Computed values

Compound  Space group  Case  Theory  Remark  Result  measured
Ga2NiHf6  P-62m, #189  -1% [0001] uniaxial strain  PBEsol  -  volume 18.5 Å³/atom  -
HgSe  P3221, #154  +2.4% [1-100] uniaxial strain  LDA  -  mean electron effective mass 0.81 m_e  unstrained HgSe (zinc blende, F-43m): electron mass 0.03 m_e
Cd2Mg2CsAs3  P4mm, #99  -  HSE06  -  theoretical band gap 1.67 eV  -
Ru2LuBP  Cmcm, #63  -  SCAN+rVV10  -  density of states within about 0.2 eV of the Fermi level 0.413 states/eV per atom  -
GaAgTi  P63/mmc, #194  -  r2SCAN  -  formation energy -0.18 eV/atom  -
HgMg5SSe5  R3, #146  -  HSE06  -  theoretical band gap 2.79 eV  -
Ag3SO4F  P-43m, #215  -  r2SCAN  -  volume 13.8 Å³/atom  -
In3Sb2As  I4/mmm, #139  uniaxial ε_[110] = +1.6%, ε_⊥ = 0  WC  -  density of states within about 0.2 eV of the Fermi level 0.593 states/eV per atom  -
C8H8Br4  P21/c, #14  at 2 GPa  r2SCAN+D3(BJ)  -  hole mass (harmonic mean over directions) 1.299 m_e  -
VTa8  I4/mmm, #139  -  PBEsol  -  density of states within about 0.2 eV of the Fermi level 1.397 states/eV per atom  -
W3BC3  Imm2, #44  -  r2SCAN+SOC  doubtful: it includes the strain energy of another functional's geometry  formation energy 0.80 eV/atom  -
SnPb3S4  Cmmm, #65  at 6 GPa  PET-OMat-S (machine-learned potential)  -  volume 24.1 Å³/atom  -